Simulation summary

Cs2CoCl4 in Pnma by r²SCAN+U+rVV10 => ρ 3.44 g/cc, E_hull (compound itself excluded from the hull) -5 meV/atom [observed: density 3.34 g/cm³ (K2SO4 type, electron diffraction)]
Ag3AsSe4 in I-43m by HSE06 hybrid DFT => calculated bandgap 0.62 eV
LaAuAl in Pnma by DFT (PBEsol) => total magnetic moment per atom 0.00 μ_B/atom
IrAsTe in P2_13 by r²SCAN+D4 => ΔHf -0.53 eV per atom
Cs3NiO2(O2)2 in Imma by r²SCAN+U => total magnetic moment per atom 0.30 μ_B/atom
Na8Pd9Pb3 in C2/m by r2SCAN meta-GGA => total magnetic moment per atom 0.00 μ_B/atom
EuAl3B in Pm-3m by r2SCAN meta-GGA => ρ 4.52 g/cc, E_hull (compound itself excluded from the hull) 592 meV/atom, E_coh per atom 3.62 eV per atom, density of states at the Fermi energy 0.49 per eV per atom
YCuTe2 in P6_3mc by r2SCAN meta-GGA => total magnetic moment per atom 0.00 μ_B/atom
RbNiCrF6 in F-43m by r2SCAN meta-GGA => ρ 4.18 g/cc, E_coh per atom 4.38 eV per atom
CrSO4 in C2/c by DFT (PBE) => ρ 3.06 g/cc, E_hull (compound itself excluded from the hull) 178 meV/atom, E_coh per atom 4.63 eV per atom
Co9O10 in P2 by r²SCAN+U => ρ 4.88 g/cc, E_hull (compound itself excluded from the hull) 110 meV/atom
Sr3Sc2O5Cl2 in I4/mmm by HSE06 hybrid DFT => ΔHf -3.19 eV per atom